Calculated properties

Crystal & Symmetry & Method & Result & experimental value \\
\hline
HSCl & P$\bar{4}$, tetragonal & r2SCAN+D4 & density 2.01 g/cm³; energy above competing phases 201 meV/atom & - \\
LiMgAgSn & F-43m & DFT (r2SCAN) & density 5.73 g/cm³; energy above competing phases 48 meV/atom; cohesive energy 2.60 eV/atom; states at Fermi level 0.16 per eV per atom & - \\
Zn$_{2}$Ni$_{2}$Mn & P4/m, tetragonal & DFT (r2SCAN) & density 8.32 g/cm³; energy above competing phases 22 meV/atom; cohesive energy 3.32 eV/atom; states at Fermi level 0.30 per eV per atom & - \\
Ni$_{20}$V$_{3}$B$_{6}$ & Fm$\bar{3}$m, cubic & DFT (r2SCAN) & density 8.31 g/cm³; energy above competing phases -13 meV/atom; cohesive energy 5.28 eV/atom; states at Fermi level 0.72 per eV per atom & - \\
PO$_{2}$ & Cm, monoclinic & r2SCAN+rVV10 & density 2.81 g/cm³; cohesive energy 5.06 eV/atom & PO2 (phase not stated): density 2.54 g/cm³ (single crystal, 296 K) \\
GaNiYb$_{2}$ & Amm2, orthorhombic & DFT (r2SCAN) & density 8.97 g/cm³; energy above competing phases 60 meV/atom; cohesive energy 3.31 eV/atom; states at Fermi level 0.93 per eV per atom & - \\
MnTeO$_{4}$ & I$\bar{4}$, tetragonal & r2SCAN+U & density 2.96 g/cm³ & - \\
Mn$_{2}$HgCs$_{3}$Br$_{9}$ & R3m, rhombohedral & r2SCAN+U+rVV10 & density 4.82 g/cm³; energy above competing phases 11 meV/atom & - \\
Al$_{4}$OsY$_{2}$Ge$_{2}$ & I4/mmm, tetragonal & DFT (r2SCAN) & density 5.91 g/cm³; energy above competing phases -20 meV/atom; cohesive energy 4.99 eV/atom; states at Fermi level 0.37 per eV per atom & - \\
HfZnF$_{6}$ & P$\bar{3}$1c, trigonal & DFT (PBE) & density 5.01 g/cm³; cohesive energy 5.02 eV/atom & - \\
Nb$_{4}$Se & P4$_{2}$/m, tetragonal & r2SCAN+rVV10 & density 8.12 g/cm³; energy above competing phases 6 meV/atom; cohesive energy 6.33 eV/atom; states at Fermi level 0.69 per eV per atom & - \\
FeMn$_{3}$Sb$_{4}$ & P$\bar{3}$m1, trigonal & DFT (r2SCAN) & density 6.97 g/cm³; energy above competing phases 41 meV/atom; cohesive energy 3.20 eV/atom; states at Fermi level 0.67 per eV per atom & - \\
Co$_{7}$O$_{8}$ & I$\bar{4}$m2, tetragonal & r2SCAN+U & density 4.91 g/cm³ & - \\
2H-MoSe2 & P63/mmc & r2SCAN+rVV10 & density 6.81 g/cm³; energy above competing phases -241 meV/atom; cohesive energy 4.56 eV/atom & density 6.9 g/cm³ (2H), cohesive energy 4.55 eV per atom (heats of formation) \\
MnMgO$_{2}$ & C2/c, monoclinic & PBE+U & density 4.37 g/cm³ & - \\
CdAgTlSe$_{2}$ & Pmc2$_{1}$, orthorhombic & r2SCAN+rVV10 & density 7.46 g/cm³; energy above competing phases 48 meV/atom; cohesive energy 2.88 eV/atom & - \\